First-principles data

compound; space group; case; method; remark; result
tetragonal PtPdGe4; P4/mmm; in the unit cell of PtPdSn4; AM05; -; density of states within about 0.2 eV of the Fermi energy 0.555 states/eV per atom
Ba2Zn4Bi3P; C222; -; WC; doubtful; density of states within about 0.2 eV of the Fermi energy 0.252 states/eV per atom
orthorhombic Si4C3Ge; Pmm2; -1% isotropic strain within the (001) plane; HSE06; -; "density of states within about 0.2 eV of the Fermi energy 0.082 states/eV per atom; mean in-plane normal stress in the tension-positive convention -3.264 GPa"
orthorhombic W2IrRu; Cmmm; -; HSE06; -; "density of states within about 0.2 eV of the Fermi energy 0.533 states/eV per atom; mean Fermi speed 7.707 10⁵ m/s"
monoclinic YNi3ZnAl; P2/m; -; LDA; -; density of states within about 0.2 eV of the Fermi energy 0.688 states/eV per atom
orthorhombic HfZrP2S2; Imm2; in the unit cell of HfZrAs2S2; PBEsol; -; density of states within about 0.2 eV of the Fermi energy 0.174 states/eV per atom
rhombohedral CuSnS3; R-3; uniaxial [0001] strain of -2.25%; LDA; -; density of states within about 0.2 eV of the Fermi energy 0.755 states/eV per atom
hexagonal LuAuGe; P6_3mc; uniaxial [1-100] strain of +2%; optB88-vdW; -; density of states within about 0.2 eV of the Fermi energy 0.175 states/eV per atom
tetragonal Hf3Ru2Cu; P4/mmm; -; SOGGA; -; density of states within about 0.2 eV of the Fermi energy 0.509 states/eV per atom
hexagonal Ca3Mg3In2; P-62m; -; r2SCAN+D3(BJ); doubtful; density of states within about 0.2 eV of the Fermi energy 0.501 states/eV per atom
cubic NiCu; Pm-3m; -; r2SCAN; -; "density of states within about 0.2 eV of the Fermi energy 1.385 states/eV per atom; mean Fermi speed 2.058 10⁵ m/s; spin polarization near E_F -70.12 %; highest spin magnetic moment among all atomic sites 0.235 μB"
trigonal Lu3N2; P-3m1; -; mBEEF; -; density of states within about 0.2 eV of the Fermi energy 0.301 states/eV per atom
cubic IrAuIn2; Fm-3m; -; PBEsol+SOC; -; "density of states within about 0.2 eV of the Fermi energy 0.449 states/eV per atom; mean Fermi speed 7.571 10⁵ m/s"
cubic V3Pb; Pm-3n; in the unit cell of V3Pt; HISS; -; density of states within about 0.2 eV of the Fermi energy 0.581 states/eV per atom
trigonal Fe2In3; P-3m1; -; LDA (VWN); -; "density of states within about 0.2 eV of the Fermi energy 0.536 states/eV per atom; spin polarization near E_F -42.90 %; highest spin magnetic moment among all atomic sites 2.205 μB"
inverse perovskite Sc3AlC; -; -; MS2; -; density of states within about 0.2 eV of the Fermi energy 0.134 states/eV per atom